| formula | symmetry | functional | result |
|---|---|---|---|
| IrPdIn2 | P4/mmm | r2SCAN meta-GGA | ε″ (interband, 3 eV) 13; ε″ (interband, 5 eV) 9.0 |
| HfTiBiAs | P-6m2 | r2SCAN meta-GGA | ε″ (interband, 3 eV) 18; ε″ (interband, 5 eV) 10 |
| ZnInGa2 | P4/mmm | r2SCAN meta-GGA | ε″ (interband, 0.5 eV) 197; ε″ (interband, 0.75 eV) 96; ε″ (interband, 1 eV) 85; ε″ (interband, 1.25 eV) 68; ε″ (interband, 1.5 eV) 45; ε″ (interband, 2 eV) 17 |
| Nb2VAlB8 | P6/mmm | r2SCAN meta-GGA | ε″ (interband, 3 eV) 18; ε″ (interband, 5 eV) 9.1 |
| SrMgRhZn2 | P4/mmm | r2SCAN meta-GGA | ε″ (interband, 3 eV) 8.4; ε″ (interband, 5 eV) 5.3 |
| Ba2Pd6SnSi | C2/m | r2SCAN meta-GGA | ε″ (interband, 3 eV) 9.0; ε″ (interband, 5 eV) 4.4 |
| La8AgGa2 | C2/m | r2SCAN meta-GGA | ε″ (interband, 3 eV) 9.9; ε″ (interband, 5 eV) 4.3 |
| Ti4Mn3Rh | Pmmm | r2SCAN meta-GGA | ε″ (interband, 3 eV) 23; ε″ (interband, 5 eV) 12 |
| Au2SnSb | Pmmm | r2SCAN meta-GGA | ε″ (interband, 3 eV) 6.1; ε″ (interband, 5 eV) 2.9 |
| SrAg4Au | F-43m | r2SCAN meta-GGA | ε″ (interband, 3 eV) 4.9; ε″ (interband, 5 eV) 2.9 |
| Pd5SnTe | P4/mmm | r2SCAN meta-GGA | ε″ (interband, 3 eV) 8.5; ε″ (interband, 5 eV) 6.2 |
| ScNi4Ga2Al | R-3m | r2SCAN meta-GGA | ε″ (interband, 0.5 eV) 38; ε″ (interband, 0.75 eV) 19; ε″ (interband, 1 eV) 13; ε″ (interband, 1.25 eV) 14; ε″ (interband, 1.5 eV) 17; ε″ (interband, 2 eV) 14 |
| BaSr2CaRh | P4/mmm | r2SCAN meta-GGA | ε″ (interband, 0.5 eV) 40; ε″ (interband, 0.75 eV) 27; ε″ (interband, 1 eV) 19; ε″ (interband, 1.25 eV) 17; ε″ (interband, 1.5 eV) 12; ε″ (interband, 2 eV) 11 |
| TiPtCu | I4mm | r2SCAN meta-GGA | ε″ (interband, 0.5 eV) 0.30; ε″ (interband, 0.75 eV) 7.7; ε″ (interband, 1 eV) 22; ε″ (interband, 1.25 eV) 22; ε″ (interband, 1.5 eV) 22; ε″ (interband, 2 eV) 15 |
| CaPd12 | P6/mmm | r2SCAN meta-GGA | ε″ (interband, 3 eV) 12; ε″ (interband, 5 eV) 4.6 |
| Ag4Au4Ge | I4/mmm | r2SCAN meta-GGA | ε″ (interband, 0.5 eV) 92; ε″ (interband, 0.75 eV) 62; ε″ (interband, 1 eV) 46; ε″ (interband, 1.25 eV) 35; ε″ (interband, 1.5 eV) 25; ε″ (interband, 2 eV) 10 |
| LaTaB4 | P6/mmm | r2SCAN meta-GGA | ε″ (interband, 0.5 eV) 33; ε″ (interband, 0.75 eV) 33; ε″ (interband, 1 eV) 34; ε″ (interband, 1.25 eV) 33; ε″ (interband, 1.5 eV) 28; ε″ (interband, 2 eV) 22 |
| Ni3Ge | P6_3/mmc | r2SCAN meta-GGA | ε″ (interband, 3 eV) 7.9; ε″ (interband, 5 eV) 9.9 |
| PdAl5 | I4/mcm | r2SCAN meta-GGA | ε″ (interband, 0.5 eV) 75; ε″ (interband, 0.75 eV) 68; ε″ (interband, 1 eV) 51; ε″ (interband, 1.25 eV) 42; ε″ (interband, 1.5 eV) 37; ε″ (interband, 2 eV) 34 |
| BaCu2Ga | R-3m | r2SCAN meta-GGA | ε″ (interband, 0.5 eV) 28; ε″ (interband, 0.75 eV) 23; ε″ (interband, 1 eV) 20; ε″ (interband, 1.25 eV) 13; ε″ (interband, 1.5 eV) 10; ε″ (interband, 2 eV) 12 |
| RhIrO4 | Cmmm | r2SCAN meta-GGA | ε″ (interband, 0.5 eV) 37; ε″ (interband, 0.75 eV) 17; ε″ (interband, 1 eV) 8.3; ε″ (interband, 1.25 eV) 6.5; ε″ (interband, 1.5 eV) 6.5; ε″ (interband, 2 eV) 4.7 |
| CoPt5Cu4 | P4/mmm | r2SCAN meta-GGA | ε″ (interband, 3 eV) 14; ε″ (interband, 5 eV) 5.0 |
| Ni2PtAl | P4/mmm | r2SCAN meta-GGA | ε″ (interband, 0.5 eV) 21; ε″ (interband, 0.75 eV) 39; ε″ (interband, 1 eV) 53; ε″ (interband, 1.25 eV) 43; ε″ (interband, 1.5 eV) 40; ε″ (interband, 2 eV) 29 |
| Pd4AgAl | P4/mmm | r2SCAN meta-GGA | ε″ (interband, 3 eV) 11; ε″ (interband, 5 eV) 5.6 |